First-principles data

Task: estimate the HSE06 result for N_O in monoclinic zirconia (charge 0, spin 1/2, on the O site with 3 Zr at a mean 2.09 Å, about C1 symmetry, nucleus: O with 3 Zr at 2.04 to 2.17 Å, 2.79 Å from the atom with the most spin) (remark: this charge is never the stable one).
Answer: ¹⁷O A_iso -11.4 MHz, anisotropic ¹⁷O hyperfine coupling constant b (A∥ = a + 2b) -5.68 MHz, atomic spin population (Voronoi partitioning) 0.033 electrons, s-projected spin magnetization within the atom's PAW sphere 0.002 electrons and p-orbital spin population in the atom's PAW sphere 0.028 electrons

Q: What does DD-PBE0 on r2SCAN geometries give for Ir interstitial in a-SiO₂ (charge +3, Fermi level at mid-gap, mean over cells' lowest sites) (remark: not checked against measurements; a learned potential made the glass)?
A: The solution energy with a gas-phase Ir atom as reference is 3.27 eV.

Q: What does r2SCAN give for an O atom (neighbours In at 2.07 Å (which has 5 O), In at 2.23 Å (5 O), In at 2.23 Å (5 O), In at 2.45 Å (6 O); 2.59 Å from the defect) at interstitial H (charge -1; as H on metal; nearest metals In at 1.8 Å, In at 1.9 Å, In at 2.8 Å, In at 2.9 Å and In at 3.5 Å) in amorphous In2O3 (remark: such values missed their lab check; a learned potential made the glass; usually not the lowest form at this charge)?
A: The ¹⁷O quadrupole coupling constant (C_Q) is 1.98 MHz and the η (EFG) is 0.81.

Q: What does DD-PBE0 on HSE06 geometries give for Nbᵢ in c-silicon (charge +1, spin 1, about C3v symmetry, nucleus: Si with 4 Si at 2.34 to 2.46 Å and 1 Nb at 2.81 Å, 2.81 Å from the atom with the most spin, mean of 3 alike) (remark: sensitive to the k-mesh; the isotropic part lacks core polarization)?
A: The A_iso(²⁹Si) is 1.24 MHz and the anisotropic part b of the silicon-29 hyperfine interaction (where A∥ = a + 2b) is -2.15 MHz.

Task: estimate the transition-state theory on HSE06-D3(BJ)//r2SCAN+rVV10 result for the reaction OH* + HexSH → C6H13S* + H2O (HexSH = hexanethiol) on a-HfO₂ (6.7 OH/nm²) (1.19 nm² cell, gas at 10 Pa) (remark: r2SCAN+rVV10 missed its lab check on sticking probabilities; a higher saddle may lie on the way; an approximate top, which may be no true saddle; one patch of a glass that a learned potential made).
Answer: Arrhenius activation energy of the reaction from the adsorbed state at 250 °C 0.34 eV, log k (base 10, k in s⁻¹) for the surface reaction from the adsorbed state at 250 °C 9.2, log10(k_−1/s⁻¹) for the reverse step at 250 °C 10.8 and log10 of the reaction probability per surface collision at 250 °C 0.0

Task: estimate the HSE06-D3(BJ)//r2SCAN+rVV10 result for the reaction O-H* + SiH2Cl2 → O-SiH2Cl* + HCl (first ligand exchange) on hydroxylated wz-ZnO(0001) with 5.6 bridging OH per nm² (1.08 nm² cell) (remark: not checked against measurements; other bonds change too; the polar slab has an unscreened field).
Answer: energy change on going from the separated reactants to the separated products -0.68 eV

Q: What does rev-vdW-DF2 give for the reaction NH3* → NH2* + H* on Mo(110) precovered with 1.7 (Cp) per nm² (1.75 nm² cell) (remark: this method missed its lab check on clean surfaces' barriers; any barrier to entering the layer is left out)?
A: The E_TS relative to the gas-phase reactant is -0.16 eV.

Task: estimate the optB88-vdW//rev-vdW-DF2 result for the reaction SiCl3I* → SiCl3* + I* on Si-terminated PtSi(011) (axes b < a < c) (remark: not checked against measurements).
Answer: ΔE of reaction with adsorbates at infinite separation -1.58 eV

Task: estimate the r2SCAN+rVV10 result for antiparallel bilayer PtS₂ halfway between the AbC AcB and AbC BaC stackings (at -2% biaxial strain, sites lettered from the bottom, anions in capitals) (remark: not checked against measurements).
Answer: relative stacking energy (AbC AcB set to zero) 19.35 meV per unit cell and interlayer gap Δz between the interfacial atomic planes 3.120 Å

Q: What does PBEsol give for Ru_3/TiN(100) (clean surface) (lowest form found, unreacted with the surface) (remark: the same calculation in r2SCAN+rVV10 missed its lab check)?
A: The cluster binding energy per atom vs. separated adatoms on the surface (positive = bound) is 0.85 eV, the reaction energy for cluster(N) → cluster(N−1) + isolated adatom, all adsorbed is 1.44 eV, the formation energy per metal atom (reference: bulk metal) is 2.36 eV and the cohesive energy per atom of the adsorbed cluster, including its bonding to the surface, vs. free atoms (positive = bound) is 5.41 eV.

Task: estimate the B2GP-PLYP-D3(BJ)//ωB97X-D3(BJ) result for the gas-phase ion-pair formation e⁻ + Nb(NtBu)(NEt2)2 → Nb(NEt2)2⁺ (rearranged) + NtBu⁻ + e⁻ (remark: not checked against measurements).
Answer: thermodynamic energy threshold E_thr at 0 K 10.85 eV

Task: estimate the scalar-relativistic PBE0 result for a pair of neutral I and Cs atoms in vacuum (lowest electronic state found, classical scattering by the repulsive part of the potential, by centre-of-mass energy) (remark: not checked against measurements).
Answer: σ_m at 100 eV 6.78 Å², σ_m at 300 eV 4.08 Å², σ_m at 1000 eV 2.20 Å² and σ_m at 3000 eV 1.15 Å²

Task: estimate the RPBE//r2SCAN+rVV10 result for the reaction O-H* + Mo(NtBu)2(NMe2)2 → O-Mo(NtBu)(NHtBu)(NMe2)2* (addition across a double bond) on α-cristobalite SiO₂(101) with 4.9 single Si-OH groups per nm² (1.63 nm² cell) (remark: not checked against measurements).
Answer: ΔE‡ (from the adsorbed state) 0.54 eV, transition state energy with respect to the isolated reactants 0.93 eV, reverse reaction barrier 0.31 eV and energetic span of the reaction path (largest rise from any state to a later one) 0.93 eV

Task: estimate the ωB97M-V//ωB97X-D3(BJ) result for the gas-phase ion-pair formation e⁻ + GaMe3(PMe3) → GaMe3⁻ + PMe3⁺ + e⁻ (remark: not checked against measurements).
Answer: thermodynamic energy threshold E_thr at 0 K 8.70 eV

Q: What does dielectric-dependent range-separated hybrid r2SCAN give for free-standing hexagonal BN monolayer with one N atom replaced by Ga (remark: such values missed their lab check)?
A: The donor level (+/0) above E_v is 2.82 eV, the vacuum-referenced (+1/0) charge transition level is -5.02 eV, the acceptor level (0/−) above E_v is 5.69 eV and the vacuum-referenced (0/-1) charge transition level is -2.16 eV.

Task: estimate the DD-PBE0 on HSE06 geometries result for C_O in hexagonal lanthanum oxide (charge -1, spin 1/2, on the O site with 6 La at a mean 2.73 Å, about D3d symmetry, nucleus: O with 4 La at 2.35 to 2.48 Å, 4.6 Å from the atom with the most spin, mean of 6 alike).
Answer: ¹⁷O A_iso 0.36 MHz, anisotropic ¹⁷O hyperfine coupling constant b (A∥ = a + 2b) -0.14 MHz, e²qQ/h for ¹⁷O -0.56 MHz and atomic spin population (Voronoi partitioning) 0.000 electrons